Computed values

r²SCAN predicts that orthorhombic AlY3C3 [Pnma, #62] has a mass per unit volume of 4.99 g/cc, an E_hull (compound itself excluded from the hull) of 98 meV atom⁻¹ and a cohesive energy (E_coh) of 5.96 eV atom⁻¹.
Experiment gives MgSe (cubic) a density of 4.2 g/cm³. Experiment gives MgSe (phase not stated) a cohesive energy of 662 kJ/mol, or 3.43 eV per atom (heats of formation). r²SCAN gives zinc-blende magnesium selenide a mass per unit volume of 3.26 g/cc, an E_hull (compound itself excluded from the hull) of 5 meV atom⁻¹ and a cohesive energy (E_coh) of 3.59 eV atom⁻¹.
r²SCAN predicts that Li2Pd2H3 [Cmmm] has a mass per unit volume of 6.07 g/cc, an E_hull (compound itself excluded from the hull) of 46 meV atom⁻¹, a cohesive energy (E_coh) of 2.98 eV atom⁻¹ and a DOS at EF of 0.21 per eV per atom.
r²SCAN predicts that triclinic AlY2TeSeBr3Cl2 [P-1, #2] has a mass per unit volume of 3.50 g/cc, an E_hull (compound itself excluded from the hull) of 27 meV atom⁻¹ and a cohesive energy (E_coh) of 4.22 eV atom⁻¹.
As measured, SnSe (Pnma) has a density of 6.18 g/cm³ (orthorhombic) and a cohesive energy of 619 kJ/mol (heats of formation). r2SCAN+rVV10 gives α-tin(II) selenide [Pnma, #62] a mass per unit volume of 6.04 g/cc, an E_hull (compound itself excluded from the hull) of -91 meV atom⁻¹ and a cohesive energy (E_coh) of 3.56 eV atom⁻¹.
r²SCAN predicts that NiAs-type PtSb [P63/mmc, #194] has a mass per unit volume of 12.59 g/cc, an E_hull (compound itself excluded from the hull) of 12 meV atom⁻¹, a cohesive energy (E_coh) of 4.54 eV atom⁻¹ and a DOS at EF of 0.45 per eV per atom.
GGA-PBEsol gives In3Sn [Pm-3m] a mass per unit volume of 7.45 g/cc, an E_hull (compound itself excluded from the hull) of 11 meV atom⁻¹ and a DOS at EF of 0.49 per eV per atom.
Experimentally, GeTe (R3m) has a density of 6.2 g/cm³ (rhombohedral, low-temperature, experimental density) and a cohesive energy of 589 kJ/mol (heats of formation). r2SCAN+rVV10 gives alpha-GeTe [R3m] a mass per unit volume of 6.11 g/cc, an E_hull (compound itself excluded from the hull) of 24 meV atom⁻¹ and a cohesive energy (E_coh) of 3.31 eV atom⁻¹.
r2SCAN+rVV10 predicts that orthorhombic dipotassium tritelluride [Pnma, #62] has a mass per unit volume of 4.16 g/cc, an E_hull (compound itself excluded from the hull) of -29 meV atom⁻¹ and a cohesive energy (E_coh) of 2.73 eV atom⁻¹.
r²SCAN gives tetragonal IrNa3B [P4/nmm, #129] a mass per unit volume of 3.43 g/cc, an E_hull (compound itself excluded from the hull) of 44 meV atom⁻¹, a cohesive energy (E_coh) of 3.46 eV atom⁻¹ and a DOS at EF of 0.31 per eV per atom.
r2SCAN+rVV10 gives rhombohedral SnSc2Se4 [R-3m, #166] a mass per unit volume of 4.96 g/cc, an E_hull (compound itself excluded from the hull) of 102 meV atom⁻¹ and a cohesive energy (E_coh) of 4.69 eV atom⁻¹.
r²SCAN gives rhombohedral PtMgAs6 [R-3, #148] a mass per unit volume of 6.57 g/cc, an E_hull (compound itself excluded from the hull) of 388 meV atom⁻¹, a cohesive energy (E_coh) of 3.10 eV atom⁻¹ and a DOS at EF of 0.42 per eV per atom.
r2SCAN+rVV10 gives monoclinic VThO4Cl [C2/m, #12] a mass per unit volume of 5.25 g/cc, an E_hull (compound itself excluded from the hull) of -49 meV atom⁻¹ and a cohesive energy (E_coh) of 6.58 eV atom⁻¹.
r2SCAN+D4 gives rhombohedral Ge2SiAs [R-3m, #166] a mass per unit volume of 4.59 g/cc and an E_hull (compound itself excluded from the hull) of 59 meV atom⁻¹.
r²SCAN gives orthorhombic Ga3Zn2N4 [Amm2, #38] a mass per unit volume of 5.11 g/cc and a cohesive energy (E_coh) of 3.75 eV atom⁻¹.
r2SCAN+U gives Ca2AlVO6 [P21/c] a mass per unit volume of 4.11 g/cc and an E_hull (compound itself excluded from the hull) of 43 meV atom⁻¹.
r²SCAN predicts that monoclinic V10K5O27F [Pm, #6] has a mass per unit volume of 2.89 g/cc and a cohesive energy (E_coh) of 5.54 eV atom⁻¹.
r²SCAN gives BaLaC4 [C2/m] a mass per unit volume of 4.59 g/cc, a cohesive energy (E_coh) of 6.25 eV atom⁻¹ and a DOS at EF of 0.20 per eV per atom.
r²SCAN predicts that Rb10Cu2Cd3Sn3Sb2 [Cmcm] has a mass per unit volume of 4.02 g/cc, an E_hull (compound itself excluded from the hull) of 32 meV atom⁻¹ and a cohesive energy (E_coh) of 1.99 eV atom⁻¹.
r²SCAN predicts that tetragonal MgSi3P2 [I-4m2, #119] has a mass per unit volume of 2.28 g/cc, an E_hull (compound itself excluded from the hull) of 84 meV atom⁻¹ and a cohesive energy (E_coh) of 4.02 eV atom⁻¹.
r²SCAN gives orthorhombic MgAgF5 [Imma, #74] a mass per unit volume of 3.42 g/cc, an E_hull (compound itself excluded from the hull) of 50 meV atom⁻¹ and a cohesive energy (E_coh) of 3.54 eV atom⁻¹.
r²SCAN predicts that cubic Fe4ZrHf [F-43m, #216] has a mass per unit volume of 9.32 g/cc, an E_hull (compound itself excluded from the hull) of 3 meV atom⁻¹, a cohesive energy (E_coh) of 5.36 eV atom⁻¹ and a DOS at EF of 0.55 per eV per atom.
r²SCAN predicts that tetragonal GaBeBO4 [I-4, #82] has a mass per unit volume of 4.23 g/cc, an E_hull (compound itself excluded from the hull) of 146 meV atom⁻¹ and a cohesive energy (E_coh) of 5.83 eV atom⁻¹.
As measured, PbSe (Fm-3m) has a density of 8.284 g/cm³ (clausthalite, single crystal) and a cohesive energy of 523 kJ/mol (heats of formation). r2SCAN+rVV10 predicts that rock-salt lead monoselenide [Fm-3m, #225] has a mass per unit volume of 8.21 g/cc, an E_hull (compound itself excluded from the hull) of -358 meV atom⁻¹ and a cohesive energy (E_coh) of 3.57 eV atom⁻¹.